Within GGA-PBEsol, Ni2Ga2N (P4/mmm) (remark: without LO-TO splitting) is found to have an ω_max(Γ) of 740 cm-1.
In2GaAlN4 (P3m1) (+2.4% [0001] uniaxial strain) was studied in GLLB-SC, where its m_h* (harmonic average over directions) equals 0.422 m_0.